amorphous phase of In-Ga-Zn-O with 1:2:1 cation stoichiometry, In atom (with a share of the trapped electrons; neighbours O at 2.16, 2.24, 2.26, 2.48 and 2.49 Å; nearest metal Ga at 2.72 Å; 2.92 Å from the defect) at interstitial H (charge -1; as a hydroxyl; nearest metals Ga at 2.3 Å, Ga at 2.4 Å, In at 2.5 Å, Ga at 2.6 Å and In at 2.9 Å) by HSE06 on r2SCAN geometries (remark: such values missed their lab check, which had only other elements; a learned potential made the glass; metals trap two of the electrons, and in HSE06 such forms are almost never as stable as charge +1; includes a lasting rearrangement of the glass) -> C_Q (e²qQ/h) of ¹¹⁵In -281 MHz, asymmetry parameter η of the electric field gradient tensor 0.22
the reaction Al(CH3)3Cl* → Al(CH3)3* + Cl* on Al/Cu-terminated η2-CuAl(001) (axes b < c < a) by optB88-vdW//rev-vdW-DF2 (remark: this method puts whole depositions too far uphill) -> ΔEr (each adsorbed species calculated separately) -0.20 eV
PtF6 on Pt(111) by detailed balance with unit sticking on rev-vdW-DF2 (remark: this method missed its lab check on binding energies) -> log10 of the rate constant for desorption in s⁻¹ at 200 °C -16.8, log10 of the rate constant for desorption in s⁻¹ at 300 °C -11.0, log10 of the rate constant for desorption in s⁻¹ at 400 °C -6.9
monoclinic hafnia, zirconium–lithium complex (Zr_Hf–Li_i), charge +1, atom: Li with 5 O at 1.81 to 2.17 Å and 3 Hf at 2.43 to 2.84 Å, part of the defect by r2SCAN ΔSCF (remark: such values missed their lab check, which had only other elements) -> Li 1s binding energy minus that of lithium substituting for hafnium in charge state -3 1.23 eV, initial-state term of ΔEB(Li 1s) (reference: Li on the Hf site, defect charge -3) 1.95 eV, final-state relaxation contribution to the Li 1s BE shift (reference: Li on the Hf sublattice at charge -3) -0.72 eV
gallium nitride, manganese–vacancy complex (MnGa–VN), charge -1, spin 2, about C1 symmetry, nucleus: Ga with 4 N at 1.92 to 1.96 Å, 5.36 Å from the atom with the most spin by PBEsol on HSE06 geometries (remark: may be spin-contaminated; the isotropic part lacks core polarization) -> isotropic hf interaction constant a of ⁶⁹Ga -12.7 MHz, ⁶⁹Ga anisotropic hyperfine parameter b (A∥ = a + 2b) -0.24 MHz
beta-gallium(III) oxide, phosphorus atom occupying an oxygen lattice site (PO), at the O site with 3 Ga neighbors (average distance 1.91 Å), spin moment 1 μB in the 0 charge state and 0 μB in the -1 charge state by r²SCAN (remark: one charge is never the lowest (negative U); the host also self-traps holes; such energies were too low in their lab check) -> vertical emission energy for radiative capture of a hole by the defect in charge state -1 0.98 eV
Ir(111) covered by a quarter monolayer of fcc-hollow O in a (2×2) structure, band of the wag of CH2 bonded to two C (2 modes per cell) at the reacting site after the step Ru(EtCp)2 → C14H17Ru* + H* (Ru(EtCp)2 dissociates at a C-H bond of an ethyl's CH3), simulation cell of 1.0 nm² by rev-vdW-DF2 (remark: not checked against measurements; the product may have lower forms) -> IR intensity per cell with the field normal to the surface 0.4 km/mol
gallium phosphide, nitrogen–silicon complex (NP–SiGa), charge 0, spin 1/2, about Cs symmetry, nucleus: Ga with 4 P at 2.35 to 2.41 Å, 4.07 Å from the atom with the most spin, mean of 2 alike by r2SCAN on HSE06 geometries (remark: probably depends on the cell's size; the isotropic part lacks core polarization; in a test radical the isotropic part was over 25% off the all-electron value) -> isotropic hf interaction constant a of ⁶⁹Ga 195 MHz, ⁶⁹Ga anisotropic hyperfine parameter b (A∥ = a + 2b) 4.90 MHz
vacant O site near the interface of orthorhombic-phase Hf0.5Zr0.5O2(100) on amorphous Al2O3, 2.3 Å into the amorphous Al2O3 from interface 1, total charge +1, reaction: H in the O vacancy → the vacancy + H on a nearby anion by HISS (remark: one path at one site in one model; not checked against measurements) -> forward energy barrier 3.67 eV
SiH3CH3 on the Mo/Si-terminated (110) surface of tetragonal MoSi2 by r2SCAN+rVV10//rev-vdW-DF2 (remark: the same calculation in rev-vdW-DF2 missed its lab check) -> energy of adsorption (negative = exothermic) -1.48 eV, formation energy w.r.t. CH4(g) + SiH4(g) + H2(g) -1.22 eV
h-boron nitride, aluminum–aluminum complex (AlB–AlB), at the measured lattice, charge +1, spin 1/2, about C2 symmetry, nucleus: Al with 4 N at 1.75 to 2.02 Å, part of the defect, 1.8 Å from the atom with the most spin, mean of 2 alike by r2SCAN on HSE06 geometries -> ²⁷Al nuclear quadrupole coupling constant (NQCC) -12.2 MHz, atomic spin population (Voronoi partitioning) 0.000 electrons
amorphous phase of In-Ga-Zn-O with 5:1:6 cation stoichiometry, Zn atom (bonded to 5 O at 1.98 to 2.21 Å), no defects, quench #5 by LAK on r2SCAN geometries (remark: such values missed their lab check; a learned potential made the glass) -> ⁶⁷Zn quadrupole coupling C_Q (eQV_zz/h) -18.7 MHz